| formula | system | functional | result |
|---|---|---|---|
| Ru(C3H2O4)2(H2O)2⁻ (aq) | octahedral, doublet, ligand bound by 4 carboxyl O; ligand, in any protonation state: malonate | B3LYP-D4/C-PCM with no outer waters | shortest distance from Ru to a coordinated carboxyl O atom 2.004 Å; longest Ru–O coordination bond length to a carboxyl donor atom 2.024 Å; Ru–OH2 bond length 2.120 Å |
| aqueous [Ru(C6H6NO6)(H2O)2] complex | octahedral, doublet, ligand bound by 1 amine N and 3 carboxyl O; ligand, in any protonation state: nitrilotriacetate | B3LYP-D4/C-PCM with no outer waters | shortest distance from Ru to a coordinated carboxyl O atom 1.973 Å; longest Ru–O coordination bond length to a carboxyl donor atom 2.031 Å; Ru–N_amine bond distance 2.048 Å; d_min(Ru–OH2) 2.117 Å; longest Ru–water bond distance 2.161 Å |